Nb3S4 (P63/m), neutral S vacancy (6-fold site), 28-atom cell, S-rich; r2SCAN meta-GGA; formation energy 3.59 eV
CaClF, neutral Ca monovacancy (next to 6 Cl) in a sheet, 36-atom cell, from the pure elements; DFT (PBE) (remark: doubtful); formation energy 8.84 eV
monoclinic GaN2Sc (Cm), neutral H interstitial defect, under +1% of biaxial strain in the (11-20) plane, 32-atom cell, from the pure elements; DFT (PBE); formation energy 1.30 eV
trigonal C8NbSi4Ta3 (P3m1), neutral Nb-on-Si antisite defect (site 2 of 4), 48-atom cell, from the pure elements; PET-MAD-S 1.6 (machine-learned potential); formation energy 0.80 eV
monoclinic GeSi11 (C2), neutral Si monovacancy (site 1 of 6), 36-atom cell, Si-rich; MACE-MPA-0 (machine-learned potential); formation energy 2.42 eV
monoclinic CHf3N2 (C2/m), neutral Hf monovacancy (site 2 of 2), 30-atom cell, from the pure elements; r2SCAN meta-GGA; formation energy 3.54 eV
AlCu (R-3m), neutral Al vacancy, 32-atom cell, Cu-rich; DFT (PBE); formation energy 0.89 eV
trigonal CSi5 (P3m1), neutral Si monovacancy (site 5 of 5), 24-atom cell, Si-rich; DFT (PBEsol); formation energy 2.10 eV
monoclinic GeN4SiZn2 (Pc), neutral Si self-interstitial, 32-atom cell, from the pure elements; PBEsol+D3 (remark: doubtful: it includes the strain energy of another functional's geometry); formation energy 5.70 eV
C16 NiZr2, neutral Ni monovacancy, 24-atom cell, Ni-rich; DFT (PBE); formation energy 1.93 eV
hexagonal NbSe4W (P-6m2), neutral Se monovacancy (next to 3 W), 24-atom cell, from the pure elements; rVV10; formation energy 3.27 eV
orthorhombic BaO6PbSn2 (Amm2), neutral Sn monovacancy, 30-atom cell, from the pure elements; rev-vdW-DF2 (remark: doubtful: it includes the strain energy of another functional's geometry); formation energy 6.68 eV